Crystal	Symmetry	Theory	Mean Bader charge (Na) [e]	Mean Bader charge (Sr) [e]	Mean Bader charge (Ta) [e]	Mean Bader charge (O) [e]
NaSr$_3$TaO$_6$	#167	r²SCAN	0.86	1.59	2.92	-1.43